First-principles data

- ZrO2, tetragonal, S.G. P42/nmc, 6.25% of cation sites occupied by Ce, clamped to the polar phase's (111) plane at 0% biaxial strain, in its own lowest orientation, one quasi-random Zr30Ce2O64 cell: HSE06 on r²SCAN+rVV10 geometries (remark: not checked against measurements) theoretical band gap (counting any defect levels) 4.28 eV